DFT results

amorphous HfO2 with 6.7 OH per 100 Å² of surface, reaction O-H* + MoO2Cl2 → O-MoO2Cl* + HCl at a full inhibitor layer of bis(dimethylamino)dimethylsilane (bound by SiMe2(NMe2)2 + H* → SiC4H12N* + C2H7N; 1.7 per nm²), 1.19 nm² surface unit cell
functional: r²SCAN+rVV10
remark: not checked against measurements; a structure isn't fully relaxed; from a constrained structure, not a true saddle; one patch of a glass that a learned potential made
apparent barrier (transition state vs. separated reactants): -0.87 eV
activation energy from the adsorbed state: 0.82 eV
increase in TS energy caused by the inhibitor, relative to the uninhibited surface, each at its best site: 0.24 eV

amorphous SiO2 with 4.1 OH per 100 Å² of surface, reaction O-H* + Si(NCO)4 → O-Si(NCO)3* + HNCO at a full inhibitor layer of (dimethylamino)trimethylsilane (bound by SiMe3(NMe2) + H* → SiC3H9* + C2H7N; 2.8 per nm²), 1.45 nm² surface unit cell
functional: rev-vdW-DF2//r²SCAN+rVV10
remark: not checked against measurements; one patch of a glass that a learned potential made; the slab has a lower form
apparent barrier (transition state vs. separated reactants): 2.07 eV
activation energy from the adsorbed state: 2.67 eV
increase in TS energy caused by the inhibitor, relative to the uninhibited surface, each at its best site: 1.75 eV
reaction energy with the products still adsorbed, referenced to the separated reactants: 0.19 eV
overall energy change of reaction from isolated reactants to isolated products: 0.49 eV